## Ag3BO3 (space group R-3c)
r2SCAN shifted to the HSE06 gap results
static refractive index n(0): 2.15
high-frequency dielectric constant: 4.61
589 nm refractive index: 2.24
zero-frequency electronic birefringence Δn(0): 0.115
birefringence at 589 nm: 0.132
E_onset (direct absorption, α = 1/μm): 3.08 eV

## SnCa5S6 (space group C2/m)
r2SCAN shifted to the HSE06 gap results
static refractive index n(0): 2.34
high-frequency dielectric constant: 5.49
589 nm refractive index: 2.47
zero-frequency electronic birefringence Δn(0): 0.003
birefringence at 589 nm: 0.004
Abbe's number: 13

## samarium gallium garnet (Ga5Sm3O12)
r2SCAN shifted to the HSE06 gap results
remark: 4f levels left out
static refractive index n(0): 1.91
high-frequency dielectric constant: 3.65
589 nm refractive index: 1.94
Abbe's number: 47
E_onset (direct absorption, α = 1/μm): 5.11 eV
calculated onset energy in excess of the band gap E_g: 0.01 eV

## NbBaTl2Cl8 (space group P2/m)
r2SCAN+rVV10 shifted to the HSE06 gap results
static refractive index n(0): 1.95
high-frequency dielectric constant: 3.78
589 nm refractive index: 2.01
zero-frequency electronic birefringence Δn(0): 0.169
birefringence at 589 nm: 0.209
E_onset (direct absorption, α = 1/μm): 3.11 eV

## V4GaTe4Se4 (space group F-43m)
r2SCAN shifted to the HSE06 gap results
static refractive index n(0): 3.52
high-frequency dielectric constant: 12.4
589 nm refractive index: 4.06
E_onset (direct absorption, α = 1/μm): 1.22 eV
calculated onset energy in excess of the band gap E_g: 0.53 eV
E_onset (direct absorption, α = 10/μm): 1.69 eV

## NpTl2O4 (space group I4/mmm)
r2SCAN shifted to the HSE06 gap results
static refractive index n(0): 2.25
high-frequency dielectric constant: 5.06
589 nm refractive index: 2.34
zero-frequency electronic birefringence Δn(0): 0.063
birefringence at 589 nm: 0.043
Abbe's number: 18

## SnCdMgO4 (space group Imma)
r2SCAN shifted to the HSE06 gap results
static refractive index n(0): 1.89
high-frequency dielectric constant: 3.57
589 nm refractive index: 1.94
zero-frequency electronic birefringence Δn(0): 0.055
birefringence at 589 nm: 0.060
Abbe's number: 22

## AsPSe3 (space group Ima2)
r2SCAN+rVV10 shifted to the HSE06 gap results
static refractive index n(0): 2.37
high-frequency dielectric constant: 5.63
589 nm refractive index: 2.69
zero-frequency electronic birefringence Δn(0): 0.585
birefringence at 589 nm: 0.896
E_onset (direct absorption, α = 1/μm): 2.24 eV